First-principles data

With r²SCAN+rVV10, we obtain for the etch step *TiBr + HBr(g) → *TiBr-Br + H (on 1 O) (HBr splitting its H-Br bond; once the site has reacted with 1 HBr) on clean TiO2(110) (rutile) (1.15 nm² slab cell) (remark: not checked against measurements; other bonds change too; sensitive to the slab's thickness; the product isn't quite the equation's) an energy change from the separated reactants to the product of -0.54 eV.
Calculations on single Ni atom on S-deficient freestanding monolayer 1H-TaS2, one S atom removed from the top surface (landing site when arriving from above) with rev-vdW-DF2 yield a Bader charge of Ni of -0.32 e, a Hirshfeld-partitioned spin magnetization on Ni of 0.00 μB, a N↑ − N↓ of 0 μB and a nearest-neighbor Ni–Ta distance of 2.50 Å.
With optB88-vdW//rev-vdW-DF2, we obtain for PF adsorbed on Ru/Si-terminated CsCl-type RuSi(110) (remark: the same calculation in rev-vdW-DF2 missed its lab check) an energy of formation from HF(g), PH3(g) and H2(g) of -1.12 eV.
Calculations on the reaction Ir(CH2CHCHCH2)Cp(g) + 7/2 H2(g) → Ir(s) + 9/2 C2H4(g) with ωB97M(2) with measured sublimation enthalpies (remark: the same calculation in ωB97M-V missed its lab check) yield a change in enthalpy on reaction, ΔH, at 298 K of 0.44 eV.
With PBEsol, we obtain for a 4-atom W cluster on bare WC(0001), ending in W (best structure from the search, no reaction with the substrate) (remark: the same calculation in r2SCAN+rVV10 missed its lab check) an island binding energy per atom with respect to well-separated adatoms (> 0 if bound) of 0.74 eV, a dissociation energy for loss of one atom as an isolated adatom of 1.66 eV, a formation energy per atom with respect to bulk metal of 1.46 eV, a binding energy per atom relative to free atoms (positive = bound) of 7.68 eV and a dissociation energy into adsorbed 2-atom and 2-atom clusters of 2.00 eV.
Calculations on loss of one Cl atom from adsorbed SiClI2 to the surface, forming SiI2* and Cl*, on Si-terminated NbSi2(10-12) with RPBE//rev-vdW-DF2 yield a transition-state energy relative to the adsorbed reactant of 0.35 eV.
With HSE06, we obtain for V_O with 2 N substituting for 2 adjacent O, near the amorphous SiO2/amorphous InGaZnO4 interface (in the amorphous InGaZnO4, 0.8 Å away from interface 1) (remark: one site in one model; one charge is only metastable; includes a wider rearrangement of the stack; an unsure charge correction; this method missed its lab check) a trap energy ET − EV for the +4/+3 transition, with respect to the a-InGaZnO4 valence band of 2.86 eV.
Calculations on the aqueous conversion of [Co(OH)2(H2O)4]⁺ (octahedral, singlet) to [Co(OH)2(H2O)3]⁺ (trigonal bipyramidal, quintet) (balanced by liquid water) with ωB97M-V/SMD//B3LYP-D4 with no outer waters (remark: not checked against measurements) yield a ΔG° at 25 °C of 6.8 kJ mol⁻¹.
With ωB97M-V/SMD//B3LYP-D4, we obtain for the NH3-facilitated reaction of water with Si(SiH3)F2-SiH3 (a silicon cluster model) that breaks the Si–Si bond in aqueous solution (explicit solvation by 3 further H2O, 1 mol dm⁻³ etchant, by an associative mechanism) (remark: this method missed its lab check) an electronic part (gas phase) of the Gibbs activation barrier at 25 °C of 93.0 kJ mol⁻¹, a continuum solvation term of the activation Gibbs energy ΔG‡ at 25 °C of -38.8 kJ mol⁻¹, a zero-point energy contribution to the Gibbs free energy of activation at 25 °C of -6.3 kJ mol⁻¹, a thermal enthalpy contribution to the Gibbs free energy of activation at 25 °C of 0.1 kJ mol⁻¹ and an entropy term (-TΔS) of the free energy barrier at 25 °C of -2.4 kJ mol⁻¹.
Calculations on a pair of neutral S and Mo atoms in vacuum (energies in the center-of-mass system, collision at zero impact parameter, lowest state found) with scalar-relativistic Hartree-Fock (remark: not checked against measurements) yield a minimum approach distance at an energy of 1 eV of 1.849 Å, a minimum approach distance at an energy of 3 eV of 1.742 Å, a minimum approach distance at an energy of 10 eV of 1.545 Å, a minimum approach distance at an energy of 30 eV of 1.310 Å, a minimum approach distance at an energy of 100 eV of 1.035 Å and a minimum approach distance at an energy of 300 eV of 0.789 Å.
Calculations on the monoanion [Si(C6H4O2)2(OH)]⁻ in water solution (trigonal bipyramidal, singlet, ligand bound by 4 phenolic O; ligand, in any protonation state: catecholate) with B3LYP-D4/C-PCM with no outer waters yield a highest ν_harm of 3809 cm⁻¹.
With harmonic transition-state theory on RPBE//rev-vdW-DF2, we obtain for the reaction TiBr2* → TiBr* + Br* on N/Ti-terminated TiN(100) a log10 k_fwd (s⁻¹) at 200 °C of -1.5, a log10 k_fwd (s⁻¹) at 300 °C of 1.0, a log10 k_fwd (s⁻¹) at 400 °C of 2.7 and a 300 °C reverse rate constant per site at unit coverages, log10(k/s⁻¹) of 10.7.
With r²SCAN+rVV10, we obtain for a loss peak (mostly the Si-H stretch of SiH bonded to three Ge) in the infrared difference spectrum (after less before, reacting groups only, field normal to the surface, 20 cm-1 line width) of the step Si-H* + HfCl4 → Si-HfCl3* + HCl on Si0.5Ge0.5(100)-(2×1), with one H on each dimer atom (1.2 nm² cell) (remark: not checked against measurements; this method's intensities are noisy on Si and Ge, and weak ones by twofold or more; one random arrangement of the alloy; the product may have lower forms) a magnitude of the negative IR difference peak per cell, as the intensity of one line of equal height of 18 km/mol.
Calculations on the aqueous cleavage of the Si-O bond of Si(OH)3-OSO2OH (a cluster model of SiO2 in sulfuric acid) by H3PO4 (3 further explicit waters, etchant at 1 mol/L, associative path) with ωB97M-V/SMD//B3LYP-D4 (remark: this method missed its lab check; in ωB97M-V/SMD it lies below a neighboring minimum, so is no barrier from that side) yield a relative Gibbs energy of TS2 (Si-O cleavage and H transfer, 25 °C, separated reactants = 0) of 6.0 kJ mol⁻¹.
Calculations on CH3C(CH3)O* → CH3CCH3* + O* on C49 TiSi2(021) (Si-terminated, a < c < b setting) with RPBE//rev-vdW-DF2 (remark: the surface itself rearranges) yield a transition-state energy relative to the adsorbed reactant of 0.44 eV.
With r2SCAN, we obtain for an O atom (of a hydroxyl; neighbours Ga at 1.92 Å (which has 4 O), Zn at 2.16 Å (5 O); H at 0.975 Å; 0.97 Å from the defect) at interstitial H (charge +1; as a hydroxyl; nearest metals Ga at 2.3 Å, Zn at 2.4 Å, Zn at 2.6 Å, In at 2.8 Å and In at 2.8 Å) in non-crystalline InGaZnO4 (remark: such values missed their lab check; a learned potential made the glass; includes a lasting rearrangement of the glass) a ¹⁷O quadrupole coupling C_Q (eQV_zz/h) of -5.38 MHz and an EFG asymmetry parameter η of 0.64.